DFT results

## LaCrTeO6 (space group P-31c)
r²SCAN+U results
La 5d orbital occupancy per atom: 1.0
centre of gravity of the occupied La 5d states with respect to the top of the valence band: -3.66 eV
La 4f orbital occupancy per atom: 0.2
centre of gravity of the occupied La 4f states with respect to the top of the valence band: -2.53 eV
Cr 3d orbital occupancy per atom: 4.1
centre of gravity of the occupied Cr 3d states with respect to the top of the valence band: -1.87 eV

## monoclinic Pb2OsO6 (space group P21/c)
r²SCAN results
Pb 6s orbital occupancy per atom: 1.7
occupied Pb 6s band center relative to the Fermi level: -6.16 eV
Pb 6p orbital occupancy per atom: 0.8
occupied Pb 6p band center relative to the Fermi level: -4.30 eV
Os 5d orbital occupancy per atom: 4.8
occupied Os 5d band center relative to the Fermi level: -6.17 eV

## orthorhombic Fe2V3O8 (space group Cmc21)
r²SCAN+U results
Fe 3d orbital occupancy per atom: 5.7
centre of gravity of the occupied Fe 3d states with respect to the top of the valence band: -7.02 eV
V 3d orbital occupancy per atom: 3.1
centre of gravity of the occupied V 3d states with respect to the top of the valence band: -3.10 eV
O 2p orbital occupancy per atom: 5.0
centre of gravity of the occupied O 2p states with respect to the top of the valence band: -4.57 eV

## triclinic C8H7Cl2N3S (space group P-1)
r²SCAN+rVV10 results
C 2p orbital occupancy per atom: 2.6
centre of gravity of the occupied C 2p states with respect to the top of the valence band: -5.58 eV
H 1s orbital occupancy per atom: 0.6
centre of gravity of the occupied H 1s states with respect to the top of the valence band: -7.18 eV
N 2p orbital occupancy per atom: 3.6
centre of gravity of the occupied N 2p states with respect to the top of the valence band: -5.89 eV

## cubic HfFeRhSn (space group F-43m)
r²SCAN results
Sn 5s orbital occupancy per atom: 1.2
occupied Sn 5s band center relative to the Fermi level: -8.78 eV
Sn 5p orbital occupancy per atom: 3.0
occupied Sn 5p band center relative to the Fermi level: -3.92 eV

## rhombohedral Tl2AgScCl6 (space group R-3)
r²SCAN+rVV10 results
Tl 6s orbital occupancy per atom: 2.0
centre of gravity of the occupied Tl 6s states with respect to the top of the valence band: -3.28 eV
Tl 6p orbital occupancy per atom: 0.7
Ag 4d orbital occupancy per atom: 9.9
centre of gravity of the occupied Ag 4d states with respect to the top of the valence band: -1.51 eV
Sc 3d orbital occupancy per atom: 1.5

## BaSi2As2 (space group P42mc)
r²SCAN+rVV10 results
Ba 5p orbital occupancy per atom: 6.0
centre of gravity of the occupied Ba 5p states with respect to the top of the valence band: -13.84 eV
Si 3p orbital occupancy per atom: 2.6
As 4s orbital occupancy per atom: 1.7
centre of gravity of the occupied As 4s states with respect to the top of the valence band: -10.73 eV
As 4p orbital occupancy per atom: 4.1

## cotunnite-type BaH2
r²SCAN results
Ba 5p orbital occupancy per atom: 6.0
centre of gravity of the occupied Ba 5p states with respect to the top of the valence band: -11.50 eV
H 1s orbital occupancy per atom: 1.7
centre of gravity of the occupied H 1s states with respect to the top of the valence band: -0.90 eV